{"compound": "NdBi2TiNbO9", "space_group": "P21", "system": "(001) surface", "method": "r²SCAN", "surface energy σ [J/m^2]": 0.8}
{"compound": "Ga₂Pd₆Gd₃", "space_group": "Im3̄m", "system": "(1 1 0) face", "method": "r²SCAN", "surface energy σ [J/m^2]": 1.3}
{"compound": "thorium titanate", "space_group": "C2/m", "system": "(1 0 1̄) face", "method": "r²SCAN", "surface energy σ [J/m^2]": 0.9}
{"compound": "ZrSc₅N₆", "space_group": "C2/m", "system": "(1 3 1) face", "method": "r²SCAN", "surface energy σ [J/m^2]": 1.4}
{"compound": "tetraarsenic triselenide", "space_group": "Pnma", "system": "(1 1 1) face", "method": "r²SCAN+rVV10", "surface energy σ [J/m^2]": 0.2}
{"compound": "Gd8Ga7BO24", "space_group": "P-1", "system": "(01-1) surface", "method": "r²SCAN", "remark": "perhaps lowered by a distortion", "surface energy σ [J/m^2]": 1.2}
{"compound": "Ta₅B₆", "space_group": "Cmmm", "system": "(0 8 1) face", "method": "r²SCAN", "surface energy σ [J/m^2]": 3.2}
{"compound": "Nb6PtCu", "space_group": "Pm-3", "system": "(312) surface", "method": "r²SCAN", "surface energy σ [J/m^2]": 2.5}